Within HSE06, CuFe<sub>3</sub>Sb<sub>4</sub>Te<sub>4</sub> (Pm) (remark: not the ground state; doubtful) is found to have an energy of mixing ΔE<sub>mix</sub> (reference states: CuSbTe and FeSbTe, both in space group Pnma) of -2.287 meV atom⁻¹.